First-principles data

| Crystal | Case | Functional | Remark | Relative energy with respect to the ferroelectric Pca2_1 film [meV per formula unit] |
|---|---|---|---|---|
| antipolar ZrO₂, orthorhombic, SG 61 (Pbca) | clamped to the polar phase's (011) plane at +1% biaxial strain, in its own lowest orientation | DFT-PBEsol | not checked against measurements | -6.7 |
| polar orthorhombic (Pca21) HfO2 with N on 3.12% of the anion sites and compensating vacancies on 1.56% of the O sites | clamped to the polar phase's (111) plane at 0% biaxial strain, in its own lowest orientation, Hf32O61N2 cell | DFT (LDA) | not checked against measurements | 0.0 |
| tetragonal (P42/nmc) ZrO₂:Ga with Ga at a cation-site fraction of 6.25% and compensating V_O at an O-site fraction of 1.56% | clamped to the polar phase's (001) plane at -2% biaxial strain, in its own lowest orientation, one quasi-random Zr30Ga2O63 cell | DFT (LDA) | the same calculation in r2SCAN+rVV10 missed its lab check | -33.5 |
| ZrO₂ in the tetragonal P42/nmc phase with 12.5% titanium substitution on the cation sublattice | clamped to the polar phase's (111) plane at +2% biaxial strain, in its own lowest orientation, one quasi-random Zr28Ti4O64 cell | DFT (LDA) | the same calculation in r2SCAN+rVV10 missed its lab check; the polar phase is strongly distorted; the tetragonal cell is distorted, and is tetragonal only on average | -2.0 |
| monoclinic (P21/c) ZrO2 with Mg on 6.25% of the cation sites and compensating vacancies on 3.12% of the O sites | clamped to the polar phase's (001) plane at 0% biaxial strain, in its own lowest orientation, one quasi-random Zr30Mg2O62 cell | HSE06 on r2SCAN+rVV10 geometries | not checked against measurements; the polar phase is strongly distorted | -56.4 |
| tetragonal HfO₂ (P42/nmc) | clamped to the polar phase's (101) plane at +3% biaxial strain, in its own lowest orientation | DFT-PBEsol | the same calculation in r2SCAN+rVV10 missed its lab check; the tetragonal cell is distorted, and is tetragonal only on average | 21.2 |
| neodymium-doped HfO₂, monoclinic P21/c polymorph, 6.25% cation-site substitution, 1.56% of O sites vacant as compensation | clamped to the polar phase's (111) plane at +2% biaxial strain, in its own lowest orientation, one quasi-random Hf30Nd2O63 cell | HSE06 on r2SCAN+rVV10 geometries | not checked against measurements | 6.6 |
| calcium-doped HfO₂, monoclinic P21/c polymorph, 6.25% cation-site substitution, 3.12% of O sites vacant as compensation | clamped to the polar phase's (111) plane at +2% biaxial strain, in its own lowest orientation, one quasi-random Hf30Ca2O62 cell | HSE06 on r2SCAN+rVV10 geometries | not checked against measurements | 10.9 |
| Hf₀.₅Zr₀.₅O₂ + 6.25 at.% Ca (cation basis), orthorhombic Pbca, antipolar, with 3.12% of O sites empty to balance the dopant charge | clamped to the polar phase's (111) plane at +2% biaxial strain, in its own lowest orientation, one quasi-random Hf15Zr15Ca2O62 cell | DFT (LDA) | not checked against measurements | -7.9 |
| gallium-doped ZrO₂, monoclinic P21/c polymorph, 12.5% cation-site substitution, 3.12% of O sites vacant as compensation | clamped to the polar phase's (111) plane at 0% biaxial strain, in its own lowest orientation, one quasi-random Zr28Ga4O62 cell | DFT (LDA) | not checked against measurements; the polar phase is strongly distorted; the monoclinic phase is strongly distorted | 43.0 |
| tetragonal (P42/nmc) HfO₂:Gd with Gd at a cation-site fraction of 6.25% and compensating V_O at an O-site fraction of 1.56% | clamped to the polar phase's (001) plane at -3% biaxial strain, in its own lowest orientation, one quasi-random Hf30Gd2O63 cell | DFT (LDA) | the same calculation in r2SCAN+rVV10 missed its lab check | -2.3 |
| polar o-HfO₂ with 3.12% of the cations replaced by Be and 1.56% of the O sites left vacant as compensation | clamped to the polar phase's (111) plane at -2% biaxial strain, in its own lowest orientation, one quasi-random Hf31BeO63 cell | DFT (r2SCAN) | not checked against measurements | 0.0 |
| polar o-ZrO₂ with 6.25% of the cations replaced by Ba and 3.12% of the O sites left vacant as compensation | clamped to the polar phase's (001) plane at 0% biaxial strain, in its own lowest orientation, one quasi-random Zr30Ba2O62 cell | HSE06 on r2SCAN+rVV10 geometries | not checked against measurements | 0.0 |
| antipolar orthorhombic (Pbca) ZrO2 with Ce on 12.5% of the cation sites | clamped to the polar phase's (111) plane at +2% biaxial strain, in its own lowest orientation, one quasi-random Zr28Ce4O64 cell | HSE06 on r2SCAN+rVV10 geometries | not checked against measurements | 16.1 |
| P42/nmc Hf₀.₅Zr₀.₅O₂ containing 1.56% uncompensated V_O per O site | clamped to the polar phase's (001) plane at 0% biaxial strain, in its own lowest orientation, one quasi-random Hf16Zr16O63 cell | HSE06 on r2SCAN+rVV10 geometries | the same calculation in r2SCAN+rVV10 missed its lab check | 55.9 |
| scandium-doped HfO₂, monoclinic P21/c polymorph, 6.25% cation-site substitution, 1.56% of O sites vacant as compensation | clamped to the polar phase's (001) plane at -2% biaxial strain, in its own lowest orientation, one quasi-random Hf30Sc2O63 cell | DFT-PBEsol | not checked against measurements | -48.3 |